- otherwise H-passivated (110) surface of Si, band of the Si-H stretch of SiH bonded to three Si (2 modes per cell) at the reacting site before the step Si2H6(g) → SiH3* + SiH3* (at two bonded surface atoms (bare Ge and bare Ge)), simulation cell of 1.3 nm²: rev-vdW-DF2 mean length of the stretching bonds 1.509 Å
- amorphous-phase HfO2, θ(F) = 6.7 nm⁻², ligand transfer F* + AlCl(CH3)2 → CH3* + AlFCl(CH3), which hands CH3 to a top Hf atom (originally bonded to 5 F and 1 O), cell area 1.19 nm²: transition-state theory on HSE06-D3(BJ)//r²SCAN+rVV10 (remark: r2SCAN+rVV10 missed its lab check on barriers; one patch of a glass that a learned potential made; the barrier may be largely the molecule's release from another site; the products lie above the transition state; the surface is metastable, as it has a lower form) log10 of the rate constant of crossing the barrier in s⁻¹ (from the adsorbed state, 150 °C) 0.1, log10 of the rate constant of crossing the barrier in s⁻¹ (from the adsorbed state, 250 °C) 2.4, log10 of the rate constant of crossing the barrier in s⁻¹ (from the adsorbed state, 350 °C) 3.9
- gaseous InCl2(NH2), name: amidodichloroindium: binary-encounter-Bethe (BEB) theory on Hartree-Fock orbitals with an ωB97M-V threshold (remark: not checked against measurements) total electron-impact ionization cross section at 100 eV 11.9 Å², total electron-impact ionization cross section at 200 eV 9.59 Å², total electron-impact ionization cross section at 500 eV 5.77 Å², total electron-impact ionization cross section at 1000 eV 3.55 Å²
- the gas-phase reaction La(triaz)3 → La(triaz)2 + triaz, triaz: 1,3-diisopropyltriazenido: a collision-limit estimate on ωB97M(2)//PBE0-D3(BJ) (remark: not checked against measurements; the functionals disagree widely) log10 of an upper bound on the high-pressure rate constant in s⁻¹ (200 °C) -28.9, log10 of an upper bound on the high-pressure rate constant in s⁻¹ (300 °C) -20.0, log10 of an upper bound on the high-pressure rate constant in s⁻¹ (400 °C) -13.8
- amorphous indium-zinc oxide (1:3 In:Zn), Zn atom (bonded to 4 O; 3.63 Å from the defect) at interstitial H (charge -1; as a hydroxyl; nearest metals Zn at 2.3 Å, Zn at 2.4 Å, Zn at 2.5 Å, Zn at 2.7 Å and Zn at 2.9 Å): DFT-r2SCAN (remark: not checked against measurements; a learned potential made the glass; it may ionize in a larger cell; metals trap two of the electrons, and in HSE06 such forms are almost never as stable as charge +1; includes a lasting rearrangement of the glass; without the cell's charged background, about 0.2 eV higher per unit of positive charge; with the core hole its sign may differ) initial-state Zn 1s binding-energy shift (relative to its element's mean in the defect-free film) -0.06 eV, initial-state Zn 1s binding-energy shift (relative to the same atom without the defect) 0.02 eV
- the transition state for diffusion of N into the Cu(100) surface, 1.7 N atoms/nm², between its most stable site up to 2.15 Å deep and that 2.15 to 4.3 Å deep: rev-vdW-DF2 vibrational frequency of N in the fixed host (lower of two modes across the path) 365 cm⁻¹, vibrational frequency of N in the fixed host (higher of two modes across the path) 657 cm⁻¹
- dissociation of Mo(C6H6)(NH2)* into Mo(NH2)* and C6H6* on Mo/N-terminated β-Mo2N(001): harmonic transition-state theory on rev-vdW-DF2 (remark: this method missed its lab check on barriers; DFT didn't follow the whole path) log10 of the forward rate constant in s⁻¹ (200 °C) 3.6, log10 of the forward rate constant in s⁻¹ (300 °C) 5.2, log10 of the forward rate constant in s⁻¹ (400 °C) 6.4, log10 of the backward rate constant in s⁻¹ (300 °C, per site at unit coverages) 2.7
- WSi2 (I4/mmm), C11b phase, sheared on the (110) plane in the [1-11] direction with the other stresses relaxed, hydrostatic pressure fixed at 4 GPa, stress and strain measured from the hydrostatically loaded state: DFT-r2SCAN distance between the Si-Si neighbours that the load stretches most (at 17.5% shear strain) 2.851 Å, distance between the Si-Si neighbours that the load stretches most (at 21% shear strain) 2.901 Å, distance between the Si-Si neighbours that the load stretches most (at 24.5% shear strain) 2.948 Å, distance between the Si-Si neighbours that the load stretches most (at 28% shear strain) 2.990 Å
- sinoite (Si2N2O), C_N, charge -1, atom: Si with 1 O at 1.65 Å, 1 C at 1.73 Å and 2 N at 1.75 to 1.76 Å, 1.7 Å from the defect: DFT-r2SCAN Bader charge of Si (ground state) 3.04 e, change in the Bader charge of Si (from the perfect crystal) -0.09 e
- Si(001) with an overlayer of Si4O5N2, O atom (bonded to 2 Si at 1.62 to 1.63 Å with an angle of 132°; 4.6 Å into the amorphous Si4O5N2 from the interface) in a stack: HSE06 ΔSCF (remark: atoms' shifts narrowly missed their lab check; one small model of the interface) core-level O 1s binding-energy shift (relative to the mean line inside the amorphous Si4O5N2) -0.01 eV
- HfO2:(Gd,Nb) in the polar Pca2₁ phase, on 6.25% and 6.25% of cation sites respectively, zero stress, one Hf28Gd2Nb2O64 special quasirandom structure (SQS): r²SCAN+rVV10 effective coordination number of Gd 6.8, mean bond length of Gd 2.285 Å, effective coordination number of Hf 6.7, mean bond length of Hf 2.132 Å, effective coordination number of Nb 6.5, mean bond length of Nb 2.044 Å
- (101) facet of SiO2 (α-cristobalite) terminated by NH2 at an areal density of 4.9 nm⁻², band of the antisymmetric N-H stretch of weakly hydrogen-bonded NH2 bonded to Si (one mode per cell) at the reacting site before the step N-H* + SiMe3(NMe2) → N-SiMe3* + HNMe2, simulation cell of 1.6 nm²: DFT-PBEsol (remark: not checked against measurements; one of several forms of this termination) infrared intensity (per cell, field normal to the surface) 8.4 km/mol
- a-Si3N4 slab terminated by NH2 (4.3 nm⁻²) and NH (4.3 nm⁻²), reaction N-H* + SiHCl3 → N-SiHCl2* + HCl, supercell area of 1.16 nm²: HSE06-D3(BJ)//r²SCAN+rVV10 (remark: not checked against measurements; its edge-sharing tetrahedra may be unusually reactive; one patch of a glass that a learned potential made; the slab has a lower form) reaction energy (from the separated reactants to the separated products) -0.28 eV
- Si(110) with an overlayer of SiO2, interstitial H (charge +1; 3.0 Å into the amorphous SiO2 from the interface; nearest its centre are H at 0.0 Å, O at 1.0 Å and O at 1.8 Å) in a stack: PBEsol on HSE06 geometries (remark: atoms' shifts narrowly missed their lab check; one small model of the interface) initial-state O 1s binding-energy shift caused by the defect (one atom 2.8 Å from the defect's centre, the 2nd highest in value of 3 sorts there) 0.90 eV, initial-state O 1s binding-energy shift caused by the defect (one atom 2.8 Å from the defect's centre, the highest in value of 3 sorts there) 1.02 eV, initial-state Si 2p binding-energy shift caused by the defect (one atom 2.8 Å from the defect's centre) 0.70 eV, initial-state Si 2p binding-energy shift caused by the defect (one atom 2.9 Å from the defect's centre) 0.74 eV, initial-state O 1s binding-energy shift caused by the defect (one atom 3.1 Å from the defect's centre) 0.61 eV, initial-state O 1s binding-energy shift caused by the defect (one atom 3.2 Å from the defect's centre) 0.84 eV
- m-phase ZrO2 (P21/c) with a germanium content of 25% of all cations, zero stress, one Zr24Ge8O64 special quasirandom structure (SQS): r²SCAN+rVV10 (remark: the monoclinic phase is strongly distorted) mean Born effective charge of Ge 4.38 e, mean Born effective charge of Zr 5.26 e, mean Born effective charge of O -2.52 e
- Ru2Al3 (I4/mmm), Cl bound to the Ru vacancy, Cl with 4 Ru and 5 Al neighbors, one Al leaving its site to form the antisite Al_Ru: RPBE on rescaled r²SCAN geometries (remark: not checked against measurements) binding energy of interstitial Cl to the vacancy (positive if they attract, without zero-point energy) 2.76 eV, binding energy of interstitial Cl to the vacancy (positive if they attract, with zero-point energy from r2SCAN) 2.78 eV
- substitutional nitrogen impurity (N_O) in low-density (5.24 g cm⁻³) amorphous InGaZnO4, substitution at O sites coordinated to 2 Ga and 1 Zn, mean of 6 sites: DFT-HSE06 (remark: a learned potential made the glass; not checked against measurements, and a related check on crystals missed; the RPA puts such levels lower in energy) transition level below conduction band (+1/-1) 0.96 eV
- dissociation of SiClOCH(CH2N(CH3)2)(CH3)* into SiOCH(CH2N(CH3)2)(CH3)* and Cl* on Si-terminated NiSi2(111): optB88-vdW//rev-vdW-DF2 (remark: the same calculation in rev-vdW-DF2 missed its lab check) activation barrier from the adsorbed reactant 0.24 eV
- CH3C(CH)OH* → CH2C(CH)OH* + H* on Ru(10-15): rev-vdW-DF2 (remark: this method missed its lab check) activation barrier from the adsorbed reactant 0.52 eV
- metathesis reaction SiH2Cl2 + AlH3 → SiH3Cl + AlH2Cl in the gas phase: r²SCAN-D4//ωB97X-D3(BJ) (remark: not checked against measurements) activation enthalpy at 298 K (from separated reactants, singlet path) -13.7 kJ/mol
- β-MoSi2 (P6222), interstitial Fe: r²SCAN with HSE06 band edges (remark: an unsure finite-size correction; a lower state may be missing; less sure for a partly filled d or f shell; this method missed its lab check) transition level above valence band (-1/-2) 0.10 eV, transition level below conduction band (-1/-2) 0.43 eV
- dissociation of adsorbed cyclo[CCHCHCHCH] into cyclo[CCCHCHCH]* and H* on Ni/Si-terminated NiSi(111): harmonic transition-state theory on rev-vdW-DF2 (remark: this method missed its lab check on barriers) log10 of the forward rate constant in s⁻¹ (200 °C) 5.7, log10 of the forward rate constant in s⁻¹ (300 °C) 7.0, log10 of the forward rate constant in s⁻¹ (400 °C) 7.9, log10 of the backward rate constant in s⁻¹ (300 °C, per site at unit coverages) 1.3
- gaseous In(SH)3, name: tris(sulfanyl)indium: ωB97X-D3(BJ) In-S distance (center to ligand) 2.357 Å, S-In-S angle 120 degrees
- SrSn (Cmcm), r2SCAN structure, axes c < a < b: HSE06 + Boltzmann transport with a constant relaxation time (remark: the same calculation in r2SCAN missed its lab check on Hall coefficients for a constant mean free path; the mean Hall coefficient's sign depends on the scattering that is assumed; so anisotropic that a polycrystal's value can lie far from the mean) ordinary weak-field Hall coefficient at 295 K (negative if electron-like) (field along a) -9.57 ×10⁻¹⁰ m³/C, ordinary weak-field Hall coefficient at 295 K (negative if electron-like) (field along b) 15.9 ×10⁻¹⁰ m³/C, ordinary weak-field Hall coefficient at 295 K (negative if electron-like) (field along c) 2.92 ×10⁻¹⁰ m³/C, ordinary weak-field Hall coefficient at 295 K (negative if electron-like) (averaged over directions) 3.07 ×10⁻¹⁰ m³/C